Computed values

We ran ωB97X-D3(BJ) on gaseous WCl5(OMe2) (name: pentachloro(dimethyl ether)tungsten) and found that its W partial atomic charge (Hirshfeld) is 0.49 e, its lowest net atomic charge on Cl from Hirshfeld population analysis is -0.18 e, its maximum Hirshfeld partial charge among the Cl atoms is -0.10 e, its Hirshfeld charge on the dimethyl ether ligand is 0.23 e, its integrated spin density on the W atom (Hirshfeld partitioning) is 0.75 and its minimum Hirshfeld spin population on any Cl atom is 0.00.
When interstitial W in ZnInGaO4 [R3m] is calculated with r2SCAN (remark: the spin is unsure; a lower state may be missing; the guest may have taken a host atom's site), the number of unpaired electrons in the +6 charge state is 0.0, the number of unpaired electrons in the +5 charge state is 1 and the number of unpaired electrons in the +4 charge state is 2.
When aqueous [Ta(NO3)(OH)4(H2O)] (distorted octahedral, singlet, ligand bound by 1 O; ligand, in any protonation state: nitrate) is calculated with B3LYP-D4/C-PCM with no outer waters, the O-H bond distance (most positive H) is 0.972 angstrom, the zero-point energy is 241.3 kJ/mol and the number of atoms directly bonded to the tantalum atom is 6.
We ran HSE06 on V_ZnH_2 near the interface of amorphous Al2O3 on amorphous InGaZn4O7 (2.4 Å into the amorphous InGaZn4O7 from interface 1) (remark: one site in one model) and found that its total spin moment in charge state 0 is 0.00 μ_B.
We ran HSE06+D3(BJ)//r²SCAN+rVV10 on a 2-atom Pt cluster on a free monolayer of MoS2, with one top S in 16 missing (unreacted with the surface) (remark: the same calculation in r2SCAN+rVV10 missed its lab check; only one of the forms has an atom in the vacancy; a much lower form may have been missed; the flat form isn't level) and found that its energy of the heaped or upright form less the flat-lying form is 3.88 eV.
When an H atom (neighbours Zn at 1.77 Å (which has 5 O); nearest O at 2.33 and 2.33 Å; H at 2.25 Å) with the most spin in its sphere at an O vacancy holding two H (charge +1; as two H on metals; the missing O was bonded to 3 Ga and 1 Zn; nearest metals Ga at 1.8 Å, Ga at 2.0 Å, Ga at 2.4 Å, Zn at 2.5 Å and Ga at 3.5 Å) in amorphous In-Ga-Zn-O (In:Ga:Zn = 1:4:1) is calculated with LAK on r²SCAN geometries (remark: a learned potential made the glass; the structure isn't a minimum in HSE06; this form is never the stable one in HSE06), the site-projected s spin magnetisation (PAW sphere) is 0.278 electrons.
When a surface Ru atom (bonded to O and 9 Ru, and to N of the adsorbate; 1.1 Å below the adsorbate-free surface's top heavy atom; one of 2 alike) beside adsorbed atomic N on (2×2)-O/Ru(0001) (0.25 ML, hcp hollow) (coverage 0.99 per nm²) is calculated with PBEsol ΔSCF on r²SCAN+rVV10 geometries, the Ru 3d5/2 core-level binding energy relative to EF (calibrated against one experimental peak) is 280.25 eV and the ΔBE(Ru 3d5/2) vs. the substrate peak is 0.26 eV.
We ran PBEsol on a superlattice built from repeated rutile TiO2/HfO2 (101) bilayers (1 and 1 cation planes in turn, stress-free, space group Pc, the ideal rutile cell's axes, single domain at 0 K and fixed strain) (remark: the same calculation in r2SCAN+rVV10 missed its lab check; the cell is polar, so this may be a frozen ferroelectric's response; undoped rutile TiO2 comes out much too soft) and found that its minimum principal static relative permittivity is 34.4, its middle principal value of the diagonalised static permittivity tensor is 43.3 and its largest principal static dielectric constant is 52.3.
We ran r2SCAN on an O atom (bonded to 4 Zn; 3.61 Å from the defect) at interstitial H (charge +1; as a hydroxyl; nearest metals Zn at 2.5 Å, Zn at 2.5 Å, Zn at 2.5 Å, Zn at 2.6 Å and Zn at 2.7 Å) in In-Zn-O in the amorphous phase (In:Zn at. ratio 1:3) (remark: not checked against measurements; a learned potential made the glass; without the cell's charged background, about 0.2 eV higher per unit of positive charge; with the core hole its sign may differ) and found that its initial-state O 1s core-level binding energy shift relative to the O average in the defect-free film is -0.21 eV and its initial-state O 1s core-level binding energy shift relative to the same atom in the defect-free structure is -0.05 eV.
We ran LDA on polar orthorhombic (Pca21) HfO2 ((001) film at +1% biaxial strain, uniform polarization reversal with oxygen crossing the cation planes, through Pbcm) (remark: not checked against measurements) and found that its switching barrier Eb is 163.5 meV per formula unit and its ½ΔP on switching, c-axis component is 67.9 μC/cm2.
We ran PBEsol on r²SCAN geometries on Mg_i in amorphous Ta4N5 (relaxed from the largest voids, mean over sites) (remark: the same calculation in r2SCAN missed its lab check; a learned potential made the glass; the glass settled further at some sites; other atoms move most in some hops; single hops understate the barrier to diffusion) and found that its migration barrier of the lowest-energy single hop, relative to its starting site is 1.22 eV and its solution energy at the transition state of the lowest-barrier hop (bulk Mg reference) is 0.66 eV.
When H atom loss from the rearranged gas-phase TiHF3⁺ ion to give TiF3⁺ is calculated with ωB97M-V//ωB97X-D3(BJ) (remark: not checked against measurements), the energy change on dissociation at 0 K is 2.42 eV.
When the gas-phase dissociative ionization e⁻ + InMe2(StBu) → InMe(StBu)⁺ + CH3 + 2 e⁻ is calculated with PBE0-D3(BJ)//ωB97X-D3(BJ) (remark: not checked against measurements), the thermochemical threshold at 0 K is 8.61 eV.
When the surface reaction CuO(Me-amd)(ads) → CuO(ads) + Me-amd(ads) on Cu(111) (Me-amd: N,N'-dimethylacetamidinate) is calculated with r²SCAN+rVV10//rev-vdW-DF2 (remark: this method puts whole depositions too far uphill), the reaction energy relative to isolated adsorbed species, without coadsorbate interactions is 0.81 eV.
We ran RPBE//rev-vdW-DF2 on B-Nb2O5 [C2/c] (remark: not checked against measurements; has imaginary modes) and found that its E_form is -2.5 eV atom⁻¹. Experiment gives Nb2O5 (phase not stated) a formation enthalpy of -1940 kJ/mol (298 K).
We ran binary-encounter-Bethe (BEB) theory on Hartree-Fock orbitals with an ωB97M-V threshold on gaseous CoCp(CO)(PH3) (name: carbonyl(cyclopentadienyl)(phosphine)cobalt) (remark: not checked against measurements; its ionization threshold is unsure; Hartree-Fock's electronic state may differ from DFT's) and found that its total ionisation cross section σ_ion for 50 eV electrons is 18.6 Å², its total ionisation cross section σ_ion for 70 eV electrons is 20.2 Å², its total ionisation cross section σ_ion for 100 eV electrons is 20.2 Å², its total ionisation cross section σ_ion for 200 eV electrons is 16.8 Å², its total ionisation cross section σ_ion for 500 eV electrons is 10.4 Å² and its total ionisation cross section σ_ion for 1000 eV electrons is 6.43 Å².
We ran ωB97M-V/SMD//B3LYP-D4 on the aqueous cleavage of the Si-H bond of Si(SiH3)(NH2)(OH)-H (a cluster model of silicon with nitrogen) by F⁻ (3 further explicit waters, etchant at 1 mol/L, associative path) (remark: this method missed its lab check) and found that its Eel(reactant complex) − Eel(separated reactants) is -45.6 kJ/mol, its electronic energy of the first transition state (Si-F bond formation) relative to the separated reactants is 0.1 kJ/mol, its electronic energy of intermediate 1 (adduct) referenced to the infinitely separated reactants is -45.6 kJ/mol, its second-step (H transfer) transition-state electronic energy relative to the reactants at infinite separation is -13.8 kJ/mol, its ΔEel(separated reactants → adduct IM2) is -42.0 kJ/mol and its third-transition-state electronic energy ΔE measured from the isolated reactants (Si–O bond making) is -10.3 kJ/mol.
When a free-standing (100) film of 5 cation layers cut from cubic (fluorite, Fm-3m) CeO2 (bare) is calculated with one-shot HSE06 on r²SCAN+rVV10 orbitals and geometries (remark: not checked against measurements; one-shot gaps come out too wide in this compound; the k-mesh can miss a band edge), the average electron affinity (EA) of the top and bottom surfaces is 3.58 eV and the calculated energy band gap (counting any surface states) is 4.2 eV.
We ran HSE06-D3(BJ) on r²SCAN+rVV10 geometries on one S atom on free-standing monolayer h-BN with a single N vacancy (the relaxed defect's two sides differ, and one is called the upper) (remark: barely checked against measurements) and found that its E_ads at the preferred site (vs. isolated atom, > 0 if bound) is 6.18 eV and its energy relative to an adatom on the pristine sheet (at its deepest site) is -5.40 eV.
When aniline adsorbed on Si(100)-(2×1):H with one H per dimer atom (1.18 nm² cell) is calculated with r²SCAN+rVV10, the closest approach of the molecule's C to any surface H atom is 2.60 angstrom.
When a vacancy of Al next to a vacancy of O in theta-Al2O3 [C2/m] (charge +2, spin 3/2, on the Al site with 4 O at a mean 1.77 Å and the O site with 3 Al at a mean 1.83 Å, about Cs symmetry, nucleus: Al with 4 O at 1.75 to 1.80 Å, 3.39 Å from the atom with the most spin, mean of 2 alike) is calculated with HSE06 (remark: the ground state is unsure; the isotropic part lacks core polarization), the ²⁷Al isotropic hyperfine coupling constant is -5.06 MHz and the axial part b of the aluminum-27 hyperfine interaction (A∥ = A_iso + 2b) is 0.27 MHz.
When the PH2* → PH* + H* step on ruthenium/silicon-terminated CsCl-type RuSi(110) is calculated with harmonic transition-state theory on optB88-vdW//rev-vdW-DF2 (remark: the same calculation in rev-vdW-DF2 missed its lab check on barriers), the log10 of the forward rate constant in s⁻¹ at 200 °C is 5.3, the log10 of the forward rate constant in s⁻¹ at 300 °C is 6.6, the log10 of the forward rate constant in s⁻¹ at 400 °C is 7.6 and the log₁₀(k_−1/s⁻¹), reverse step, per site with θ = 1 for each reacting adsorbate, T = 300 °C is 8.3.
When the gas-phase reaction e + Te(SiH3)Cl → SiH3⁺ + TeCl + 2e is calculated with B2GP-PLYP-D3(BJ)//ωB97X-D3(BJ) (remark: not checked against measurements), the thermochemical threshold at 0 K is 10.54 eV.
We ran ωB97M-V//ωB97X-D3(BJ) on gaseous InMe(AsH3) (name: (arsine)(methyl)indium) (remark: more diffuse functions might bind the anion more) and found that its indium 5p content of the orbital containing the added electron in the relaxed negative ion is 84 %, its hydrogen 1s content of the orbital containing the added electron in the relaxed negative ion is 8 %, its arsenic 4p content of the orbital containing the added electron in the relaxed negative ion is 5 % and its root-mean-square radius of the excess electron's orbital at the optimized anion geometry is 2.9 angstrom.